Calculated properties

With HSE, we obtain for Ga3PAs2 [P3m1, No. 156] a calculated Eg (direct) of 1.378 eV.
Calculations on SrSn2Si2 [P-3m1] with GGA-PBE (remark: doubtful) yield a density of electronic states g(E) within roughly 0.2 eV on either side of the Fermi level of 0.269 states/eV per atom.
Calculations on GeBiSbS4 [I-4m2, No. 119] with PET-OMAD-S (machine-learned potential) yield a cell volume per atom of 23.0 Å³ per atom.
Calculations on ScInSe3 [Cm, No. 8] with MACE-MPA-0 (machine-learned potential) yield a VRH shear modulus G of 14.57 GPa, a modulus of elasticity (Hill average) of 37.21 GPa, a Voigt-Reuss-Hill Poisson ratio ν_VRH of 0.277, a longitudinal acoustic velocity (polycrystalline average) of 3.042 km s⁻¹, a polycrystalline shear wave velocity of 1.691 km s⁻¹ and an elastic Debye temperature θD of 189.6 K.
With GGA-PBE, we obtain for La2Ir2Ga3Sb3 [Cm, No. 8] (+1% (001) biaxial strain) a lattice parameter a of 11.76 Å, a unit-cell parameter b of 4.691 Å, a c-axis lattice parameter of 9.290 Å, a theoretical density of 8.732 g/cc, an average nearest-neighbor distance ⟨dNN⟩ of 2.666 Å and a shortest Ir–neighbor distance in the first coordination shell of 2.440 Å.
With rev-vdW-DF2, we obtain for tetragonal SnO a relative total energy (Cmc21 phase taken as zero) of -118.7 meV per atom.
With GGA-PBE, we obtain for TiZr2SiO8 [Cmm2, No. 35] a frequency of the lowest Γ-point optical mode (negative values denote imaginary frequencies) of -75.12 cm-1, a mean clamped-ion dielectric constant of 5.464 and a directionally averaged long-wavelength refractive index of 2.338.
With GGA-PBE, we obtain for Sr2NbTiO6 [P4/mmm, No. 123] (remark: doubtful: it includes the strain energy of another functional's geometry) a formation energy of -3.00 eV/atom.
With LAK, we obtain for Mg2Zn2S3Se [P3m1] (remark: doubtful: the cell isn't fully relaxed) a cell volume per atom of 22.4 Å³ per atom.
Calculations on Mg2ZnO3 [C2/m, No. 12] with rigid-ion Morse (force field) yield a cell volume per atom of 9.4 Å³ per atom.
Calculations on Nb2AlC [P63/mmc] (on the lattice of Zr2AlC) with GGA-PBEsol yield a density of electronic states g(E) within roughly 0.2 eV on either side of the Fermi level of 0.482 states/eV per atom.
Calculations on ZrHf2IrSi4 [Pm] with GGA-PBEsol yield a formation energy of -0.71 eV/atom.